Simulation summary

PBE0-D3(BJ)//ωB97X-D3(BJ) gives the gas-phase dissociative electron attachment e⁻ + TMCTS → C3H13O4Si4⁻ (SMILES C[SiH]1O[SiH]O[SiH](C)O[SiH](C)O1) + CH3 (parent molecule: 2,4,6,8-tetramethylcyclotetrasiloxane) (remark: not checked against measurements) a thermochemical threshold energy at 0 K of 2.44 eV.

rev-vdW-DF2//r2SCAN+rVV10 gives the reaction SiH3Cl(g) → SiH2Cl* + H* (dissociative adsorption) at neighbouring atoms of two dimers in one row (bare Si and bare Si) on clean Si(001)-(2×1) surface (cell cross-section 2.36 nm² parallel to the surface) (remark: not checked against measurements; the path was followed in a higher electronic state) a reaction energy (from the separated reactants to the product) of -1.87 eV.

PBE0-D3(BJ)//ωB97X-D3(BJ) gives the gas-phase dissociative electron attachment e⁻ + BEt2Cl → BEtCl + C2H5⁻ (remark: not checked against measurements) a thermochemical threshold energy at 0 K of 4.56 eV.

PBE0-D3(BJ)//ωB97X-D3(BJ) predicts that the dissociative attachment process e + MoSF₃ → F + MoSF₂⁻ in the gas phase (remark: not checked against measurements) has a thermochemical threshold energy at 0 K of 2.38 eV.

RPBE//r2SCAN+rVV10 gives the reaction Si-O-H* + HfCl4 → Si-O-HfCl3* + HCl (next cycle's ligand exchange; following O-H* + SiCl4 → O-SiCl3* + HCl and then O-SiCl3* + H2O → O-SiCl2(OH)* + HCl and then O-SiCl2(OH)* + H2O → O-SiCl(OH)2* + HCl and then O-SiCl(OH)2* + H2O → O-Si(OH)3* + HCl; the grafted Si is bonded to one O of the surface) on SiO₂(101) surface (α-cristobalite) bearing 4.9 OH/nm² as single silanols (cell cross-section 1.63 nm² parallel to the surface) (remark: not checked against measurements) an adsorption energy before reaction (negative if bound) of -0.01 eV, a reaction energy (from the separated reactants to the separated products) of 0.11 eV, a reaction energy (from the separated reactants to the adsorbed products, before desorption) of 0.30 eV and a desorption energy of the gaseous product of -0.18 eV.

ωB97M-V//ωB97X-D3(BJ) predicts that the gas-phase dissociative ionization e⁻ + Ru(allyl)2(CO) → Ru(allyl)2⁺ + CO + 2 e⁻ (remark: not checked against measurements; far from the other functionals) has a thermochemical threshold energy at 0 K of 8.17 eV.

transition-state theory on rev-vdW-DF2//r2SCAN+rVV10 (no better than guessing on published processes) predicts that the initial uptake of tetrakis(dimethylamido)hafnium after the inhibitor 1,2,4-triazole (100 Pa; a full layer wherever it stays) on uncovered W(110) vs. NH₂/NH-terminated amorphous Si₃N₄ (4.3 and 4.3 per nm² respectively) (P_prec = 10 Pa) (remark: this method missed its lab check on sticking probabilities; first steps on ideal surfaces, not a film's selectivity; one patch of a glass that a learned potential made; the slab has a lower form; this approach missed its lab check on selectivity; uptake on W(110) may be too high) has a log10 of the uptake rate on W(110) over that on Si3N4 (150 °C) of 3.5, a log10 of the uptake rate on W(110) over that on Si3N4 (250 °C) of 3.4 and a log10 of the uptake rate on W(110) over that on Si3N4 (350 °C) of 2.9.

RPBE//rev-vdW-DF2 gives the conversion of adsorbed Ti(NH₃)Br₃ to adsorbed Ti(HBr)(NH₂)Br₂ on the N/Ti-terminated TiN(100) surface (remark: this method puts whole depositions too far uphill) a reaction energy (each species adsorbed separately) of 1.28 eV.

r2SCAN+rVV10 gives the reaction Si-CH3 + HF → Si-F + CH4 of one molecule with one Si-CH3 bond in p-OSG (SiCOH) with 2 CH3 per 3 Si (cell composition Si₂₇C₁₈O₄₅H₅₄) (at one 1.84 Å bond picked for a low transition state, with the attacked Si bonded to O at 1.62, O at 1.62, O at 1.63 and C at 1.84 Å, and the leaving C to H at 1.09, H at 1.10, H at 1.10 and Si at 1.84 Å at angles of 110°, 111° and 111° to the bond, before the molecule comes) (remark: the glass is a bond-switching model) a Bader charge of the attacked Si of 3.15 e and a Bader charge of the leaving C of -0.72 e.

HSE06 at r2SCAN's lattice gives a defect pair of C on the Si site and C on the Si site in β-Si₃N₄ (space group P6₃/m) (charge -2, Cs symmetry, local vibrational mode: the 2nd highest of 3 found about its light atoms, in a phonon gap) (remark: its lab check passed, but had no case like this; further local modes may be missing) a harmonic wavenumber (84-site cell, one k-point) of 785 cm-1.

DFT (r2SCAN) predicts that Coᵢ migration in anatase TiO₂ (space group I4₁/amd) (path: the lowest for long-range travel, charge +3) (remark: not checked against measurements) has a migration barrier of 0.90 eV.

DFT (r2SCAN) predicts that an O atom (of a hydroxyl; neighbours Zn at 1.90 Å (which has 4 O), In at 2.12 Å (5 O); H at 0.992 Å; 0.99 Å from the defect) at interstitial H (charge -1; as a hydroxyl; nearest metals Zn at 2.5 Å, In at 2.7 Å, In at 2.7 Å, Ga at 2.9 Å and Ga at 3.6 Å) in a-InGaZnO₄ at a low density of 4.75 g/cm³ (remark: not checked against measurements; a learned potential made the glass; it may ionize in a larger cell; metals trap two of the electrons, and in HSE06 such forms are almost never as stable as charge +1; without the cell's charged background, about 0.2 eV higher per unit of positive charge; with the core hole its sign may differ) has an initial-state O 1s binding-energy shift (relative to its element's mean in the defect-free film) of -0.01 eV and an initial-state O 1s binding-energy shift (relative to the same atom without the defect) of 0.45 eV.

r2SCAN+rVV10 gives SrTiO₃ (perovskite, 4 f.u. cell, 1 Ba in place of Sr) ((001) film clamped to the lattice of SrMoO3, space group Pmm2, pseudocubic axes a ≤ b) (remark: this method missed its lab check; for one orientation of the dopants; the cell is polar, so this may be a frozen ferroelectric's response; r2SCAN+rVV10 missed a lab check of how strain shifts anatase's soft mode; omits the quantum motion that keeps real SrTiO3 non-polar) a soft-mode frequency along a of 119 cm-1, a soft-mode frequency along b of 119 cm-1, a soft-mode frequency along c of 97 cm-1, a soft-mode share of the ionic permittivity along a of 0.19, a soft-mode share of the ionic permittivity along b of 0.19 and a soft-mode share of the ionic permittivity along c of 0.67.

r2SCAN + Boltzmann transport with a constant relaxation time gives KHg₂ intermetallic (space group Imma) (crystal structure from r²SCAN, cell edges a, b, c in order of increasing length) (remark: this method missed its lab check on Hall coefficients for a constant mean free path) an ordinary weak-field Hall coefficient at 295 K (negative if electron-like) (field along a) of -4.06 ×10⁻¹⁰ m³/C, an ordinary weak-field Hall coefficient at 295 K (negative if electron-like) (field along b) of -2.24 ×10⁻¹⁰ m³/C, an ordinary weak-field Hall coefficient at 295 K (negative if electron-like) (field along c) of -2.23 ×10⁻¹⁰ m³/C and an ordinary weak-field Hall coefficient at 295 K (negative if electron-like) (averaged over directions) of -2.85 ×10⁻¹⁰ m³/C.

B2GP-PLYP-D3(BJ)//ωB97X-D3(BJ) predicts that the gas-phase dissociation VCl4 → VCl3 + Cl (remark: not checked against measurements) has a bond dissociation energy at 0 K of 3.34 eV.

optB88-vdW//rev-vdW-DF2 predicts that the step in which adsorbed CHCHCHCHCH and adsorbed O react to give adsorbed CHCHCHCHC and adsorbed OH on W(110) (remark: the same calculation in rev-vdW-DF2 missed its lab check) has an activation barrier from the separately adsorbed reactants of 1.24 eV.

HSE06 + transition-state theory with r2SCAN prefactors gives interstitial H in amorphous In-Ga-Zn oxide (In:Ga:Zn = 1:2:1) (171-atom sample no. 6) (remark: a learned potential made the glass; the activation energy is too high, to judge by measurements) a log10 of the defect's diffusivity in cm²/s (at 300 °C, Fermi level at the conduction band minimum, with trapping at charge -1) of -12.3 and a log10 of the defect's diffusivity in cm²/s (at 400 °C, Fermi level at the conduction band minimum, with trapping at charge -1) of -10.7.

PBEsol (partly with r2SCAN force constants) + T-matrix and Boltzmann transport predicts that Si on the Sb site in gallium antimonide GaSb (defect charge -1, concentration 1e20 cm⁻³, carrier-phonon scattering not included) (remark: the same calculation in r2SCAN missed its lab check on dopants that give free carriers; the defect's scattering is probably a little low; the host's gap nearly or wholly closes in this functional) has a mean phonon-defect scattering rate from the force-constant change alone (0.5 THz) of 0.0030 ns⁻¹, a mean phonon-defect scattering rate from the force-constant change alone (1 THz) of 0.18 ns⁻¹, a mean phonon-defect scattering rate from the force-constant change alone (1.5 THz) of 5.4 ns⁻¹, a mean phonon-defect scattering rate from the force-constant change alone (2 THz) of 5.2 ns⁻¹ and a mean phonon-defect scattering rate from the force-constant change alone (3 THz) of 0.50 ns⁻¹.

r2SCAN+rVV10 gives the reaction B-C + NH3 → B-NH2 + H-C of one molecule with one B-C bond in amorphous SiBCN with 8% H (modelled as Si28B24N54C8H10) (at one 1.62 Å bond picked as typical, with the attacked B bonded to 2 N and 1 C, and the leaving C to 3 B and 1 Si at angles of 104°, 113° and 133° to the bond) (remark: the glass is a bond-switching model; other bonds change too; this glass's gap and easiest reactions may be those of defects) a zero-point correction to the energy of the molecule beside the bond before it reacts (relative to the free gas and the empty glass) of 0.16 eV.

DFT-PBEsol predicts that Sn-substituted anatase TiO₂ (1 Sn on Ti sites per 8 formula units) (stress-free, space group P-42m, the ideal anatase cell's axes a ≤ b, single domain at 0 K and fixed strain) (remark: the same calculation in r2SCAN+rVV10 missed its lab check) has a mean static permittivity of 49.3, a static permittivity along a of 61.5, a static permittivity along b of 61.5 and a static permittivity along c of 24.9.

r2SCAN-D4//PBE0-D3(BJ) gives the gas-phase reaction VBr3 → VBr2 + Br (remark: the program warned about an electronic state) a bond dissociation enthalpy at 298 K of 304.0 kJ/mol.

PBEsol + non-self-consistent spin-orbit coupling on rescaled r2SCAN geometries gives a freestanding [111]-oriented nanowire, 0.64 nm in diameter, of rhodium silicide RhSi (space group P2₁3) (20 atoms/cell, cell formula Rh₁₀Si₁₀, 300 K, I ∥ wire axis) (remark: not checked against measurements; gapped, so only thermal carriers conduct and the value is very unsure) a ballistic conductance of 0.400 G₀, a ballistic conductance per cross-sectional area of 0.0984 ×10¹⁵ S/m², a ratio to the bulk's ballistic conductance per area of 0.977 and a ratio to the bulk's conductivity (at the same constant relaxation time) of 0.510.

DFT (r2SCAN) gives a substitutional nitrogen impurity (N_O) in an amorphous oxide of In and Zn in the atomic ratio 1:2 (O site, first shell in the undefected cell: 2 Zn at 2.02, 2.04 Å + 2 In at 2.09, 2.16 Å) (remark: a learned potential made the glass; not checked against measurements, and a related check on crystals missed; one site in one model; in a larger cell the conduction band may take its electrons) a transition level above valence band (+1/-1) of 0.68 eV.

r2SCAN with HSE06 band edges predicts that Mg on the Li site in LiNbO3-type LiTaO₃ (atoms exchanged with reservoirs of the pure elements) (remark: not checked against measurements) has a formation energy with Fermi level in mid gap of -1.80 eV and a most stable charge with Fermi level in mid gap of 1 e.